We ran ωB97X-D3(BJ) on gaseous BMe2(hfac)⁻ (doublet, anion of: (hexafluoroacetylacetonato)dimethylborane) and found that its zero-point energy is 3.928 eV. When the etch step *AsH + HCl(g) → Cl (on 1 Ga) + *AsH-H (HCl splitting its H-Cl bond) on GaAs(110) whose top Ga and As atoms carry one OH and one H respectively (1.35 nm² slab cell) is calculated with RPBE//r2SCAN+rVV10 (remark: not checked against measurements; the surface is metastable, as it has a lower form), the reaction energy (from the separated reactants to the product) is 0.80 eV. When the reaction of the HF2⁻ anion with TaO(OH)2–OTaO(OH)2 (model compound for Ta2O5) that cleaves the Ta–O linkage in water (3 extra explicit H2O, [etchant] = 1 M, incoming ligand coordinates to the metal first) is calculated with ωB97M-V/SMD//B3LYP-D4 (remark: this method missed its lab check; includes the metal's uptake of water; the metal may hold too few waters; forms with a further bridge, which can be much lower, were left out), the electronic energy of the third intermediate relative to the separated reactants (with the bond whole and a new group other than water on the metal) is -241.8 kJ/mol, the electronic energy of the fourth transition state relative to the separated reactants (2 H transfers) is -178.9 kJ/mol, the electronic energy of the fourth intermediate relative to the separated reactants (with the bond whole and a new group other than water on the metal) is -218.2 kJ/mol and the electronic energy of the fifth transition state relative to the separated reactants (Ta-O breaks) is -176.9 kJ/mol. We ran HISS on the complex formed by Hf at the Si position and F at the O position (Hf(Si)–F(O)) in α-quartz silicon(IV) oxide (net magnetization 0 μB (q = +1), 1 μB (q = 0), metastable geometry for q = +1) (remark: it has rearranged away from the named sites; one charge is never the lowest (negative U); such values missed their lab check) and found that its vertical emission energy if radiative (electron capture at charge +1) is 0.33 eV, its vertical photoionization energy (electron release from charge 0) is 6.72 eV, its vertical emission energy if radiative (hole capture at charge 0) is 2.25 eV and its vertical photoionization energy (hole release from charge +1) is 8.64 eV. When an unsupported 6-cation-layer HfO2 (101) slab cleaved from the tetragonal P42/nmc phase (indexed using lattice parameters 3.6, 3.6 and 5.2 Å, nothing adsorbed, 2 Dy-for-Hf substitution(s) with 1 O vacancy per 45 Å² cell, dopants at the film center) is calculated with r2SCAN+rVV10 (remark: not checked against measurements; the doped film is only metastable), the mean change on doping in the bond vectors of cation layer 1 (counted from the surface, mean of both faces) is 0.19 Å, the mean change on doping in the bond vectors of cation layer 2 (counted from the surface, mean of both faces) is 0.28 Å and the mean change on doping in the bond vectors of cation layer 3 (counted from the surface, mean of both faces) is 0.23 Å. When gaseous PH2(SiH3) (name: (silyl)phosphine) is calculated with binary-encounter-Bethe (BEB) theory on G0W0 levels//ωB97X-D3(BJ) (remark: not checked against measurements), the total electron-impact ionization cross section at 12 eV is 0.414 Å², the total electron-impact ionization cross section at 15 eV is 1.84 Å², the total electron-impact ionization cross section at 20 eV is 4.34 Å², the total electron-impact ionization cross section at 30 eV is 7.52 Å², the total electron-impact ionization cross section at 50 eV is 9.34 Å² and the total electron-impact ionization cross section at 70 eV is 9.31 Å². When an additional iridium atom in the amorphous LaAlO3 matrix (total charge +1, sample mean over the set of cells) is calculated with PBEsol on r2SCAN geometries (remark: not checked against measurements; a learned potential made the glass; an electronic state is unsure; a saddle is unconfirmed), the barrier to migrate 10 Å from its lowest site is 3.05 eV. We ran rev-vdW-DF2 on MoOCl3 adsorbed on Mo(110) with an Zn precoverage of 14.3 nm⁻² (slab cell with a surface area of 1.12 nm²) (remark: this method missed its lab check on clean surfaces; an adsorbed state may be short-lived; it may split as it lands) and found that its change in adsorption energy from the clean surface (positive if weaker) is 3.57 eV. We ran LAK on r2SCAN geometries on a Ga atom (bonded to 4 O; 3.40 Å from the defect) at interstitial H (charge -1; as a hydroxyl; nearest metals Ga at 2.4 Å, Ga at 2.5 Å, Ga at 2.8 Å, Ga at 3.0 Å and Ga at 3.0 Å) in Ga2O3 in the amorphous state (remark: such values missed their lab check; a learned potential made the glass; metals trap two of the electrons; includes a lasting rearrangement of the glass) and found that its quadrupole coupling C_Q of ⁷¹Ga is -20.1 MHz. When the reaction Ge(acac)3* + Hacac(g) → Ge(acac)4* + H* (on O) at a top Ge atom (originally bonded to 5 O) on bare rutile GeO2(110) (1.43 nm² cell) is calculated with ωB97M-V//r2SCAN+rVV10 (remark: not checked against measurements; crowded by its periodic images; sensitive to the slab's thickness), the reaction energy of the ligand's uptake is -0.56 eV. When In at the C position (In(C)) in orthorhombic silicon carbodiimide nitride in Aea2 is calculated with DD-RSH-CAM (remark: this method missed its lab check), the transition level above valence band (0/-1) is 2.74 eV and the transition level below conduction band (0/-1) is 4.72 eV. When hydroxylated α-Al2O3(1-102), with 4.1 terminal OH and 4.1 bridging OH per nm², after replacing 5.8 OH per nm² by Cl (1.22 nm² cell) is calculated with HSE06//r2SCAN+rVV10 (remark: a rebuilt layer, which a real surface needn't reach; the starting surface has a lower form), the highest occupied level of the slab's upper half (relative to vacuum) is -8.76 eV and the lowest unoccupied level of the slab's upper half (relative to vacuum) is -2.42 eV. When a Zn atom (bonded to 4 O; 3.89 Å from the defect) at an O vacancy holding one H (charge +1; as H on metal; the missing O was bonded to 1 Ga and 3 Zn; nearest metals Zn at 1.7 Å, Zn at 2.1 Å, Zn at 2.2 Å, Ga at 3.0 Å and Zn at 3.4 Å) in amorphous Ga-Zn oxide (Ga:Zn = 1:5) is calculated with HSE06 on r2SCAN geometries (remark: such values missed their lab check; a learned potential made the glass), the quadrupole coupling C_Q of ⁶⁷Zn is 18.1 MHz. When aqueous Si–N bond cleavage in Si(OH)2F-NHSiH3 (Si3N4 cluster model) by H2O with the assistance of H3PO4 (explicit solvation by 3 further H2O, 1 mol dm⁻³ etchant, by an associative mechanism) is calculated with ωB97M-V/SMD//B3LYP-D4 (remark: this method missed its lab check), the electronic energy of the reactant complex relative to the separated reactants is -49.3 kJ/mol. When a surface Al atom (bonded to 3 N, and to N of the adsorbate; 1.7 Å below the adsorbate-free surface's top heavy atom) beside intact adsorbed pyridine on F-covered AlN(0001) (3 F per 4 topmost Al) (1.00 nm⁻² coverage) is calculated with r2SCAN ΔSCF on r2SCAN+rVV10 geometries (remark: its lab check passed, but had no case like this; the slab has an unscreened polarization field; the slab's own field lowers the top's lines by roughly 0.55 eV against the substrate's; a bond of the surface opens), the core-level Al 2p3/2 binding-energy shift (relative to the substrate's own line) is 0.01 eV and the initial-state part of the Al 2p3/2 shift (relative to the substrate's own line) is -0.11 eV. When F-43m GaAs with [Ca_Ga] = 1.4×10²¹ cm⁻³ (6.25% of Ga sites) (neutral dopants on a regular lattice, r2SCAN cell of the dopant-free crystal, SOC off) is calculated with DFT-r2SCAN (remark: not checked against measurements), the shift of the valence band edge on doping (aligned at the host's cores) is 0.080 eV, the spectral weight kept by the valence band edge is 88 %, the share of the valence band edge on Ca is 4.4 %, the shift of the conduction band edge on doping (aligned at the host's cores) is 0.139 eV, the spectral weight kept by the conduction band edge is 84 % and the share of the conduction band edge on Ca is 0.1 %. We ran DFT-PBEsol on the band of the symmetric C-H stretch of CH3 bonded to C (the higher in wavenumber of 2 such; one mode per cell) at the reacting site after the step ZnEt2 → ZnEt* + Et* on bare Rh(111) (1.0 nm² cell) (remark: the product may have lower forms) and found that its mean length of the stretching bonds is 1.105 Å. We ran r2SCAN with semicore states on an In atom (bonded to 5 O at 2.08 to 2.22 Å) in amorphous oxide with a metal composition of In:Ga:Zn = 1:3:2 (defect-free, melt-quenched sample 6) (remark: such values missed their lab check, which had only other elements; a learned potential made the glass) and found that its quadrupole coupling C_Q of ¹¹⁵In is -221 MHz. We ran RPBE on an isolated Ta adatom at the B-type step (triangular microfacet) on Pd(111) (remark: the same calculation in r2SCAN+rVV10 missed its lab check on barriers; the adatom is metastable, as it's lower once it enters or rearranges the surface; the slab's magnetism may be an artefact) and found that its hopping barrier along the step's foot is 0.205 eV. We ran r2SCAN+rVV10 on NH2 on F/H-terminated GaN(10-10) (one F atop every surface Ga, one H atop every surface N) (molecular adsorbate, areal density 1.01 nm⁻²) and found that its net Bader charge on the adsorbate is 0.03 e, its vacuum level shift on adsorption is -0.67 eV and its magnitude of the adsorbate's Hirshfeld spin moment is 0.95 μB. When an O atom (bonded to 1 In and 3 Ga; to 3 Ga without the defect; 3.41 Å from the defect) at an O vacancy (charge +2; the missing O was bonded to 2 In and 2 Ga; nearest metals Ga at 1.7 Å, Ga at 2.2 Å, In at 2.5 Å, In at 2.9 Å and Ga at 3.1 Å) in amorphous indium gallium oxide with an atomic In:Ga ratio of 1:5 is calculated with DFT-r2SCAN (remark: not checked against measurements; a learned potential made the glass; includes a lasting rearrangement of the glass; without the cell's charged background, about 0.2 eV higher per unit of positive charge; with the core hole its sign may differ), the initial-state O 1s binding-energy shift (relative to its element's mean in the defect-free film) is -0.19 eV and the initial-state O 1s binding-energy shift (relative to the same atom without the defect) is -0.47 eV. We ran ωB97X-D3(BJ) on the gas-phase oxidative addition NbHCp2 + HI → NbH2Cp2I and found that its I-H distance (broken bond, in the product) is 2.66 Å, its I-H Mayer bond order (broken bond, in the product) is 0.00, its Nb-I distance (new bond in the product) is 2.84 Å, its Nb-I Mayer bond order (new bond in the product) is 0.96, its Nb-H distance (new bond in the product) is 1.72 Å and its Nb-H Mayer bond order (new bond in the product) is 0.84. When a free-standing (001) film of 10 cation layers cut from rutile (P42/mnm) TiO2 (2×2 cell, with 2 × (3 O replaced by 2 N) on each face per 84 Å² cell) is calculated with r2SCAN+rVV10 (remark: not checked against measurements), the mean bond length of N bound to 3 cations (at the face with the higher vacuum level) is 1.97 Å, the mean Bader charge of N bound to 3 cations (at the face with the higher vacuum level) is -1.41 e, the mean bond length of O bound to 2 cations (at the face with the higher vacuum level) is 1.94 Å and the mean Bader charge of O bound to 2 cations (at the face with the higher vacuum level) is -1.24 e. When wurtzite ZnS with Ca on 4.17% of the cation sites (stress-free, one quasi-random Zn46Ca2S48 cell, uniform polarization reversal through the layered hexagonal structure) is calculated with HSE06 on r2SCAN+rVV10 geometries (remark: not checked against measurements), the switching barrier is 307.6 meV per formula unit.